scalar-relativistic r²SCAN predicts that an isolated neutral Li–Ni atom pair (lowest electronic state found, classical scattering by the repulsive part of the potential, Li striking Ni at rest, by laboratory energy) (remark: not checked against measurements) has an elastic stopping cross section at 112 eV of 29.9 eV Å², an elastic stopping cross section at 335 eV of 46.3 eV Å², an elastic stopping cross section at 1118 eV of 63.6 eV Å² and an elastic stopping cross section at 3355 eV of 73.9 eV Å².

rev-vdW-DF2 predicts that the reaction AlCpI2* → AlCpI* + I* on Al/Rh-terminated RhAl(110) (remark: this method missed its lab check; the barrier may be far too high, as the path may not begin at the reactant's lowest pose; no saddle, as the path falls straight to the products; further bonds break past the saddle) has a maximum energy along the proposed reaction path, relative to the adsorbed reactant of 0.50 eV and a maximum energy along the proposed reaction path, relative to the gas-phase reactant of -2.67 eV.

rev-vdW-DF2 gives an adlayer of CH3O on Al-terminated RuAl(100) (1.07 nm² cell) (remark: the surface itself rearranges; at best metastable in rev-vdW-DF2; a forced packing, past saturation) a work function at a coverage of 13.0 per nm² of 3.21 eV and an average QTAIM (Bader) charge per adsorbate at 13.0 nm⁻² of -0.87 e.

transition-state theory on HSE06-D3(BJ)//r²SCAN+rVV10 predicts that the reaction O-H* + HBpin → O-B(pin)* + H2 (HBpin = pinacolborane) on amorphous Al2O3 with 7.2 OH per nm² (1.11 nm² cell, gas at 10 Pa) (remark: r2SCAN+rVV10 missed its lab check on sticking probabilities; a higher saddle may lie on the way; one patch of a glass that a learned potential made; other bonds change too; the slab has a lower form) has a log10 kr (reverse reaction, kr in s⁻¹) at 250 °C of -1.9 and a log10 of the reactive sticking coefficient at 250 °C of -0.8.

r²SCAN+rVV10 predicts that orthorhombic Pca2_1 HfO2 with La and Y on 6.25% and 6.25% of the cation sites and compensating V_O on 3.12% of the O sites (stress-free, one quasi-random Hf28La2Y2O62 cell, lowest unconstrained path found for polarization reversal in 32 formula units) has a volume per cation at the transition state of 34.04 Å³ and a computed energy band gap (at the transition state) of 4.40 eV.

PBEsol on r²SCAN+rVV10 geometries predicts that the anatase polymorph of TiO2 ((101) film at +3% biaxial strain, space group C2/m, the ideal anatase cell's axes) (remark: not checked against measurements) has an average a-axis dynamical effective charge of titanium of 6.79 e, an average Born dynamical charge of Ti along b of 6.13 e, an average Born effective charge of Ti along the c axis of 5.67 e, an average a-axis dynamical effective charge of oxygen of -3.40 e, an average Born dynamical charge of O along b of -3.07 e and an average Born effective charge of O along the c axis of -2.84 e.

DFT (r2SCAN) gives an O vacancy with added F near the interface of amorphous HfO2 on amorphous InGaZnO4 (1.9 Å into the amorphous HfO2 from interface 1) (remark: one site in one model; includes a wider rearrangement of the stack; a lower structure may be missing; not checked against measurements) a binding energy of F relative to interstitial F at 5.5 Å into the amorphous HfO2, positive for bound, EF at the a-InGaZnO4 VBM of -0.96 eV, an E_bind (> 0 if bound) relative to interstitial F 5.5 Å into amorphous HfO2, EF at mid-gap (a-InGaZnO4) of 0.55 eV and a binding energy relative to interstitial F 5.5 Å into amorphous HfO2, bound positive, Fermi level at the amorphous InGaZnO4 conduction band edge of 0.91 eV.

DFT (r2SCAN) predicts that Mg and Ge co-doped wurtzite GaN (25% and 25% of cation sites, respectively) (stress-free, one quasi-random Ga24Mg12Ge12N48 cell) (remark: not checked against measurements) has a longitudinal wave velocity along the c axis at constant electric displacement of 8.02 km s⁻¹.

B2GP-PLYP-D3(BJ)//ωB97X-D3(BJ) gives gaseous MoCp2F2 (name: bis(cyclopentadienyl)difluoromolybdenum) (remark: not checked against measurements) an IE_v of 6.60 eV, an ionization energy (adiabatic) of 6.29 eV, an adiabatic electron affinity EA_ad (anion undergoes rearrangement) of 0.79 eV and a vertical detachment energy of the isomerized anion of 2.50 eV.

HSE06 (relaxed in HSE06) predicts that the V_O-2H complex in a-InGaZnO with In:Ga:Zn = 4:2:3 (6 sampled sites that can trap electrons, Fermi level at the conduction band minimum) (remark: a learned potential made the glass; not checked against measurements) has a fraction of sites where charge state +2 has the lowest formation energy of 100 %.

r²SCAN+rVV10 gives polar orthorhombic (Pca21) ZrO2 with Al on 6.25% of the cation sites and compensating vacancies on 1.56% of the O sites ((111) film at +2% biaxial strain, one quasi-random Zr30Al2O63 cell, lowest unconstrained path found for polarization reversal in 32 formula units) (remark: the polar phase is strongly distorted) a volume per cation at the transition state of 34.10 Å³ and a computed energy band gap (at the transition state) of 3.92 eV.

CCSD(T)//ωB97X-D3(BJ) predicts that dissociative electron ionisation of an isolated WO2(OH) molecule into WO2⁺, neutral OH and 2 outgoing electrons (remark: not checked against measurements) has a 0 K thermochemical threshold energy of 13.91 eV.

LAK + Boltzmann transport with a constant mean free path predicts that La3Ni3Zn (Cmcm) (r2SCAN structure, axes a < b < c) (remark: the same calculation in r2SCAN missed its lab check) has an apparent carrier concentration from the magnitude of the mean Hall coefficient at 295 K of 1.85 ×10²² cm⁻³ and a carrier Hall mobility normalised to a mean free path of 1 nm at 295 K of 1.63 cm² V⁻¹ s⁻¹.

r²SCAN+rVV10//rev-vdW-DF2 gives decomposition of surface-bound C2H5 to CH3CH* and H* on Ru/Si-terminated CsCl-type RuSi (110) (remark: the same calculation in rev-vdW-DF2 missed its lab check) a reaction barrier measured from the adsorbed reactant of 0.62 eV.

harmonic transition-state theory on rev-vdW-DF2 gives Mo(C6H6)2(a) → Mo(C6H6)(a) + C6H6(a) on hydrogen-precovered molybdenum (110) at 11.4 H nm⁻² (1.75 nm² cell) (remark: this method missed its lab check on clean surfaces' barriers; DFT didn't follow the whole path; may be too fast, as any rise to the separated fragments isn't counted) a lg(k_fwd/s⁻¹) at 200 °C of 0.5, a lg(k_fwd/s⁻¹) at 300 °C of 2.5 and a lg(k_fwd/s⁻¹) at 400 °C of 3.9.

DD-PBE0 on r²SCAN geometries predicts that a single interstitial Cu atom in a-Zr2Al2O7 (mean over cells' lowest sites) (remark: not checked against measurements; a learned potential made the glass) has a (+2/+1) level relative to the valence band maximum of 3.08 eV.

r²SCAN+rVV10 + harmonic transition-state theory on rescaled r²SCAN geometries and vibrations predicts that H migration by the interstitial mechanism in Ti2N (P42/mnm) (no tunneling, in the fastest direction, along [001]) (remark: not checked against measurements; rough, as the barrier is comparable to kT) has a log₁₀[D(100 °C)/(m² s⁻¹)] of -6.9, a log₁₀[D(400 °C)/(m² s⁻¹)] of -6.6, a log₁₀[D(800 °C)/(m² s⁻¹)] of -6.4, an activation energy for diffusion from the Arrhenius slope at 400 °C of 0.06 eV and a log10 of the diffusion pre-exponential factor D0 (m²/s) at 400 °C of -6.2.

vdW-DF2 predicts that Cl2 on an otherwise clean W(110) surface (coverage 0.88 per nm², reacted: split into 2 × Cl (on W), 1 Cl-Cl bond opened) has a shortest adsorbate–surface Cl–W distance of 2.57 Å.

transition-state theory on rev-vdW-DF2//r²SCAN+rVV10 predicts that the etch step CF4(g) → CF3 (on 1 O and 1 Sr) + F (on 4 Sr and 1 Ti) (CF4 breaking its C-F bond) on clean SrO-terminated (001) surface of tetragonal SrTiO3 (1.21 nm² cell) (remark: not checked against measurements) has a lg(r/s⁻¹) per free surface site at 25 °C, starting from the gas at a pressure of 1 Torr of -18.5, a lg(r/s⁻¹) per free surface site at 250 °C, starting from the gas at a pressure of 1 Torr of -9.5, a lg(r/s⁻¹) per free surface site at 600 °C, starting from the gas at a pressure of 1 Torr of -4.5, a base-10 logarithm of the forward rate constant in s⁻¹ at 25 °C, with the adsorbed state as the initial state of -11.2 and a base-10 logarithm of the forward rate constant in s⁻¹ at 250 °C, with the adsorbed state as the initial state of -1.2.

r²SCAN+rVV10 gives the etch step *AlCl2 + *Cl → AlCl3(g) (the Al is an adatom, and takes Cl from the terrace) on Al(111) with a terrace Cl density of 0.9 per nm² (1.10 nm² cell) a r(Al-Cl) at the TS, bond formed of 3.11 Å, a r(Al-Cl) at the TS, bond broken of 2.24 Å and a lower bound on the imaginary frequency of the first-order saddle point of 113 cm-1.

PBEsol + Landauer transport gives the (20-21) twin GB in TaN (WC prototype) (remark: the same calculation in r2SCAN missed its lab check on pure metals' clean boundaries; a lower structure may exist; sensitive to the cell, as the crystal has few channels) a RA product of 52.6 fΩ m², an average probability of electron reflection of 69.7 % and a Landauer–Büttiker conductance per unit area of 0.01325 ×10¹⁵ S/m².

r²SCAN+rVV10 with HSE06 band edges predicts that substitutional fluorine on the tellurium site in rhombohedral Bi2Te3 (on the 3a site with 6 Bi neighbours at a mean 3.27 Å) (remark: this method missed its lab check on levels) has a ZPL (h⁺ capture at q = -1) of 0.57 eV, a Franck–Condon shift for hole capture at charge -1 of 0.33 eV, an avg. phonon energy (h⁺ capture at q = -1) of 8 meV, a S (Huang–Rhys, lower bound) for h⁺ capture at q = -1 of 40.6 and a classical barrier for nonradiative hole capture in charge state -1 of 0.05 eV.

HSE06 ΔSCF gives an Al atom (bonded to 6 O at 1.83 to 2.16 Å; 4.4 Å into the amorphous Al2O3 from the interface) in a stack of amorphous Al2O3 on bixbyite In2O3(001) (remark: atoms' shifts narrowly missed their lab check; one small model of the interface; the frozen core made Al's shifts 12% off in test molecules) an Al 2p CLS vs. mean BE inside a-Al2O3 of 0.35 eV.

r²SCAN on HSE06 geometries predicts that the aluminum self-interstitial in wurtzite AlN (P6_3mc, hexagonal) (charge 0, spin 1/2, about Cs symmetry, nucleus: Al with 3 N at 1.85 to 2.00 Å and 6 Al at 2.30 to 2.57 Å, part of the defect, 2.3 Å from the atom with the most spin) (remark: the isotropic part lacks core polarization) has an isotropic ²⁷Al HFCC of -49.4 MHz and a ²⁷Al anisotropic hyperfine constant b (A∥ = a + 2b) of 22.4 MHz.

HSE06 (relaxed in HSE06) + transition-state theory with r²SCAN prefactors predicts that missing oxygen atom in the amorphous Ga2O3 network (180-atom sample no. 2) (remark: a learned potential made the glass; not checked against measurements) has a base-10 logarithm of the defect diffusivity in cm²/s at 100 °C, Fermi energy at the conduction band edge, with trapping at charge 0 of -34.3, a base-10 logarithm of the defect diffusivity in cm²/s at 200 °C, Fermi energy at the conduction band edge, with trapping at charge 0 of -27.2, a base-10 logarithm of the defect diffusivity in cm²/s at 300 °C, Fermi energy at the conduction band edge, with trapping at charge 0 of -22.6 and a base-10 logarithm of the defect diffusivity in cm²/s at 400 °C, Fermi energy at the conduction band edge, with trapping at charge 0 of -19.3.

CCSD(T)//PBE0-D3(BJ) gives the gas-phase reaction Hf(nBu)Cl3 → HfHCl3 + C4H8 (C4H8: 1-butene) (remark: not checked against measurements) a 298 K reaction enthalpy of 129.1 kJ mol⁻¹.

CCSD(T)//ωB97X-D3(BJ) gives the gas-phase dissociation SnH3(vinyl) → SnH3 + C2H3 (remark: not checked against measurements) a bond dissociation energy D_0 of 3.24 eV.

rev-vdW-DF2 predicts that Ru(CH3C(CH)C(CH2)CH3)(CO)3* on Ru(10-11) (remark: this method missed its lab check; some starts fell apart, so it may be short-lived) has a formation energy relative to Ru(s), CH4(g), H2O(g) and H2(g) of 6.91 eV.

PBEsol (partly with r²SCAN force constants) + T-matrix and Boltzmann transport gives substitutional hydrogen on the oxygen site in rock-salt MgO (charge +1, no free-carrier scattering, 1e20 defects/cm³) (remark: the same calculation in r2SCAN missed its lab check on dopants that give free carriers; the defect's scattering is probably a little low) a κL (300 K, defect IFC perturbation only) of 48.3 W m⁻¹ K⁻¹.

harmonic transition-state theory on r²SCAN+rVV10//rev-vdW-DF2 gives the surface step Rh(C2H5)(PF3)2* + H* → Rh(PF3)2* + C2H6* on the (111) face of rhodium (remark: the same calculation in rev-vdW-DF2 missed its lab check on barriers; the slab's lower magnetic state isn't used) a log10 of the forward rate coefficient in s⁻¹ per surface site at 200 °C, for unit coverages of the reactants of 4.3, a log10 of the forward rate coefficient in s⁻¹ per surface site at 300 °C, for unit coverages of the reactants of 5.9, a log10 of the forward rate coefficient in s⁻¹ per surface site at 400 °C, for unit coverages of the reactants of 7.0 and a log10(k_rev/s⁻¹) at 300 °C, per site at unit coverages of 7.6.

hybrid DFT (HSE06) gives w-AlN:Sc with Sc at 41.7% of cation sites, filling adjacent (0001) cation layers successively (stress-free, Al28Sc20N48 cell) a low-frequency dielectric constant for E ⊥ c, clamped cell of 9.81 and an ε∥(0) for E ∥ c at fixed strain of 11.24.

hybrid DFT (HSE06) predicts that N_O in amorphous Ga-Zn oxide (Ga:Zn = 2:1) (at an O site originally bonded to Ga at 1.83 Å, Ga at 1.94 Å, Zn at 2.09 Å, Fermi level at the conduction band minimum, against ½N2 and ½O2) (remark: a learned potential made the glass; not checked against measurements, and a related check on crystals missed; one site in one model) has a formation energy in charge state -1 of 3.43 eV.